Calculated properties

Q: What does MACE-MPA-0 (machine-learned potential) give for HgCu₂Sr₂O₂Se₂ (I4/mmm, No. 139)?
A: The ΔH_f is -1.2 eV atom⁻¹.